crystal	symmetry	system	theory	remark	result
hexagonal La2O3	P-3m1	N on O's site, net spin 0 μB at charge +1 and 1 μB at charge 0, in a metastable form at charge 0	DD-r2SCAN	one charge is never the lowest (negative U)	offset ΔQ of the potential energy curve minima for charge states +1 and 0 4.36 amu^½ Å; maximum ionic displacement between the +1 and 0 charge states 0.40 angstrom
the reaction AlH(CH3)I* → AlH(CH3)* + I* on Al/Cu-terminated θ-CuAl2(101)	-	-	rev-vdW-DF2	this method puts whole depositions too far uphill	energy change of the surface reaction, each species adsorbed on its own -0.09 eV
cleavage by HF of the Si–N bond of Si(SiH3)2(NH2)–NHSiH3, a silicon-rich silicon nitride cluster, in aqueous medium	-	plus 3 explicit H2O, etchant conc. 1 M, proceeding associatively	B3LYP-D4/C-PCM	this method missed its lab check; probably overstates the barrier, as another protonated group would leave first; a lower path may exist; ωB97M-V's Si-N barriers are far below those from measured etch rates	ΔG(lower → upper point) at T = 25 °C using the barrier-determining pair from ωB97M-V 64.1 kJ mol⁻¹
amorphous ternary oxide containing gallium and zinc in a mole ratio of 5 to 1	-	14 O atoms (those within 4 Å of the defect) at an O vacancy holding one H (charge -1; as H on metal; the missing O was bonded to 3 Ga; nearest metals Ga at 1.9 Å, Ga at 2.0 Å, Ga at 2.5 Å, Ga at 2.9 Å and Zn at 3.0 Å)	r2SCAN	not checked against measurements; a learned potential made the glass; metals trap two of the electrons; includes a lasting rearrangement of the glass; without the cell's charged background, about 0.2 eV higher per unit of positive charge	mean initial-state O 1s core-level shift (CLS) in binding energy vs. the same atoms without the defect -0.21 eV
adsorbate-free β-Si3N4(0001)	-	C atom (in C10H29N5Ta; bonded to 3 H and N; C-N 1.46 Å; one of 7 alike) of reacted Ta(NMe2)5 (split into C8H23N4Ta (on N and Si), H (on N) and C2H6N (on Si)), adsorbed at a surface density of 0.67 × 10¹⁴ per cm²	PBEsol ΔSCF on r2SCAN+rVV10 geometries	not checked against measurements; the surface is metastable, as it has a lower form; other products may be lower	C 1s CLS relative to the C bound to 3 H and N in gas-phase PDMAT 0.85 eV
reaction Ir(EtCp)* → Ir(cyclo[C(CH2CH2)CHCHCHCH])* + H* on Ir(100)	-	-	RPBE//rev-vdW-DF2	-	activation barrier relative to the adsorbed reactant 0.97 eV
adsorbate-free β-Ga2O3(010)	-	Si atom (bonded to 3 C and N) of intact adsorbed SiMe3(NMe2), adsorbed at a surface density of 0.73 × 10¹⁴ per cm²	r2SCAN+rVV10	the surface is metastable, as it has a lower form	length of the shortest silicon–carbon bond 1.85 angstrom; max. Si-C bond distance 1.87 angstrom; r(Si-N) 1.86 angstrom; z − z(top heavy atom of the adsorbate-free surface) 3.0 angstrom
Sb-for-Ru substitution in amorphous Ru80P20	-	unweighted average over sites	r2SCAN	a learned potential made the glass	net atomic charge of Sb from Bader analysis 0.49 e; Bader volume of Sb 16.1 Å3; magnetic moment of the antimony atom, m(Sb) 0 μB; nearest-neighbour distance from Sb 2.58 angstrom
diamond-cubic Ge	-	complex of a Ga substitutional and the F interstitial, 0 charge state, lattice parameters fixed at experimental values	r2SCAN	such values missed their lab check; one k-point can split like atoms by about 0.3 eV	initial-state Ge 2p core-level binding energy shift relative to the pristine crystal, averaged over 2 atoms at 4.3 Å from the defect center (higher value of 2 inequivalent site types at that distance) 0.09 eV; initial-state contribution to the Ge 2p XPS binding-energy shift from the pristine crystal, averaged over 2 atoms 4.4 Å from the defect centre -0.08 eV
vitreous GeS2	-	reaction Ge-S + HBr → Ge-Br + H-S of one molecule with one Ge-S bond, precursor state, intact molecule beside a representative 2.21 Å bond in a 98° Ge–S–Ge bridge, target Ge bound to 4 S, departing S to 2 Ge	r2SCAN+rVV10	a learned potential made the glass	distance between the attacked Ge and the leaving S 2.19 angstrom; separation between the Ge under attack and the incoming molecule's Br 4.30 angstrom; distance between the Br of the molecule and the transferred H 1.47 angstrom; S···H distance (leaving atom to transferred atom) 3.05 angstrom
otherwise H-covered Ge(001)-2×1	-	reaction SbH3(g) → SbH2* + H* (dissociative adsorption; SbH2 goes to the Sn atom and H to the Ge atom) at the two atoms of one dimer (bare Ge and bare Sn), 2.56 nm² cell	r2SCAN+rVV10	one fragment hasn't reached its own site; other bonds change too	zero-point energy correction to the reaction energy from the separated reactants to the product 0.07 eV
gas-phase dissociative ionization e⁻ + Si(NMe2)3 → Si(NMe2)2 + NMe2⁺ (rearranged) + 2 e⁻	-	-	PBE0-D3(BJ)//ωB97X-D3(BJ)	not checked against measurements	thermodynamic energy threshold E_thr at 0 K 7.93 eV
cubic Sc2O3	Ia-3	Al on Sc's site next to interstitial H, charge +1, C1 symmetry, local vibrational mode: the highest of 3, mainly a stretch of O-H	r2SCAN	-	mode kinetic energy fraction on the defect H 0.94; squared amplitude of the normalised mass-weighted eigenvector on one O atom at a distance of 0.99 Å from the defect H 0.06; tilt of the defect H atom's oscillation direction away from ⟨111⟩ 12 degrees
thermally activated (plasma-free) ALD of TaSi2 on TaSi2(10-12) with Si termination, half-cycles in the order Ta(CH3O)5, SiH2Cl2	-	doses: 10 Pa for 2 s then 100 Pa for 10 s, with 5 s purges	a mean-field microkinetic model on rev-vdW-DF2 (worse than guessing on published processes)	this model missed its lab check; growth from the precursor alone may be false; the model has no sink for the precursor's carbon, so any that stays limits growth; some by-products' volatility is assumed; saturation is unsure, as dense layers rebuild the surface; no growth of TaSi2, with solid SiO2 favoured; that may be false, as this functional puts deposition too far uphill	net areal density of Si atoms added per cycle at 400 °C 0.012 atoms/nm²; net areal density of Ta atoms added per cycle at 400 °C 0.0061 atoms/nm²
amorphous In-Ga-Zn oxide (In:Ga:Zn = 2:1:3)	-	Zn atom (bonded to 4 O; 3.13 Å from the defect) at an O vacancy holding one H (charge -1; as H on metal; the missing O was bonded to 2 In and 1 Ga; nearest metals Ga at 2.0 Å, In at 2.4 Å, In at 2.4 Å, Zn at 3.1 Å and Ga at 3.1 Å)	HSE06 on r2SCAN geometries	such values missed their lab check; a learned potential made the glass; it may ionize in a larger cell; metals trap two of the electrons, and in HSE06 such forms are almost never as stable as charge +1; includes a lasting rearrangement of the glass	C_Q (e²qQ/h) of ⁶⁷Zn 26.5 MHz
zinc-blende GaAs	F-43m	Se on As's site next to a vacancy of As, net spin 1 μB at charge +1 and 0 μB at charge 0	DD-r2SCAN + one-dimensional multiphonon theory with HSE06 coupling	one charge is never the lowest (negative U); one vibration describes it poorly; from an extrapolated curve; such values missed their lab check badly, and real capture can be far faster	direct NMP hole capture cross section, 300 K, charge state 0 7.9e-15 cm²